compound & space group & method & remark & net magnetization [Bohr magnetons per atom] \\
\hline
Ta6Ir7Ge2As5 & P1 & DFT (r2SCAN) & - & 0.00 \\
LuGe (lutetium monogermanide) & P-62m, hexagonal & DFT (r2SCAN) & - & 0.00 \\
Ti2Nb2SiB6 & P-6m2, hexagonal & DFT (r2SCAN) & - & 0.00 \\
Pb2V2O7 (lead(II) pyrovanadate) & C2/m, monoclinic & DFT (r2SCAN) & - & 0.00 \\
Cu7Ge2 & Im-3m, cubic & DFT (r2SCAN) & - & 0.00 \\
Ta3CrC4 & Pm-3m, cubic & DFT (r2SCAN) & the magnetic order is undecided & 0.29 \\
AuIn15Mo8O48 & Cm, monoclinic & r²SCANh & - & 0.00 \\
CaMg3CdTe5 & P21, monoclinic & r²SCAN+rVV10 & - & 0.00 \\
Hg2Zn2Ti9N8 & P-3m1, trigonal & DFT (r2SCAN) & - & 0.00 \\
SnWO4 (tin(II) tungstate) & C2/c, monoclinic & hybrid DFT (HSE06) & - & 0.00 \\
RuSi31 & I-43m, cubic & DFT (r2SCAN) & - & 0.00 \\
Li7AsO2 & Fd-3m & DFT (r2SCAN) & - & 0.00 \\